Simulation summary

| crystal | space group | method | result |
|---|---|---|---|
| Pd2AgSn8 | C2/m | r2SCAN meta-GGA | imaginary part of the interband dielectric function at 0.5 eV 119; imaginary part of the interband dielectric function at 0.75 eV 80; imaginary part of the interband dielectric function at 1 eV 66; imaginary part of the interband dielectric function at 1.25 eV 51; imaginary part of the interband dielectric function at 1.5 eV 42; imaginary part of the interband dielectric function at 2 eV 24 |
| K$_2$NiF$_5$ | No. 123 | r2SCAN+U | electron effective mass in the ab plane 27 m0 |
| Ba$_2$BiInTe$_5$ | No. 36 | r2SCAN+rVV10 shifted to the HSE06 gap | a-axis refractive index at 589 nm 4.17; refractive index along the b axis at 589 nm 3.48; RI at 589 nm (along c) 3.74 |
| Mn$_5$Rh$_6$Ge | No. 71 | r2SCAN meta-GGA | average volume per atom 13.9 Å³ per atom |
| cubic K$_2$MnF$_6$ | - | r2SCAN+U | distance between the nearest manganese and fluorine atoms 1.81 Å; distance between the nearest potassium and fluorine atoms 2.88 Å |
| Tl$_5$SbS$_6$ | No. 12 | r2SCAN+rVV10 | distance to the convex hull 32 meV per atom; cohesive energy 3.09 eV atom⁻¹; mass per unit volume 7.41 g/cm^3; spin-orbit-corrected formation energy per atom -0.287 eV atom⁻¹ |
| Fr$_2$NpF$_6$ | No. 164 | r2SCAN meta-GGA | distance between the nearest neptunium and fluorine atoms 2.17 Å; distance between the nearest francium and fluorine atoms 3.14 Å |
| Pd$_7$Zn | No. 225 | r2SCAN meta-GGA | ω$_p$ 5.97 eV; square root of the mean-square Fermi velocity 3.92 ×10⁵ m/s; ρλ 6.58 ×10⁻¹⁶ Ω m²; current spin polarization -8 % |
| Ti9In3O2 | C2 | r2SCAN meta-GGA | V$_{zz}$ at the O nucleus 0.93 ×10²¹ V/m²; EFG asymmetry parameter η at the O site 0.46; absolute value of eQV_zz/h at the oxygen nucleus 0.578 MHz; highest-frequency O NQR line 0.167 MHz |
| C$_8$H$_6$Br$_4$ | No. 2 | r2SCAN+rVV10 | C$_{11}$ 15.3 GPa; C$_{12}$ 7.0 GPa; C$_{13}$ 6.9 GPa; C$_{22}$ 19.3 GPa; C$_{23}$ 9.3 GPa; C$_{33}$ 23.6 GPa |
| C6H4AgN3O3 | No. 14 | r2SCAN+rVV10 | distance to the convex hull 514 meV per atom; cohesive energy 4.83 eV atom⁻¹; mass per unit volume 2.43 g/cm^3 |
| Sc$_2$V$_2$O$_7$ | No. 2 | r2SCAN+U | C$_{11}$ 218 GPa; C$_{12}$ 126 GPa; C$_{13}$ 112 GPa; C$_{22}$ 241 GPa; C$_{23}$ 116 GPa; C$_{33}$ 225 GPa |
| RbUReO6 | Imm2 | r2SCAN+U | average volume per atom 17.0 Å³ per atom |
| Cs$_3$Ag$_2$Br$_7$ | No. 139 | r2SCAN+rVV10 | density of electronic states at ε$_F$ 0.19 per eV per atom |
| YMo$_2$SbO$_9$ | No. 15 | r2SCAN meta-GGA | B/G ratio 1.80; longitudinal elastic wave velocity (v$_l$) 4.53 km s⁻¹; S-wave velocity V$_S$ 2.56 km s⁻¹; average sound velocity 2.85 km s⁻¹; characteristic Debye temperature Θ 339 K; minimal lattice thermal conductivity (k$_{min}$) 0.86 W/m-K |
| BiNiSbO$_6$ | No. 102 | r2SCAN+U | mean Ni spin magnetic moment including the spin polarization it induces 2 Bohr magnetons |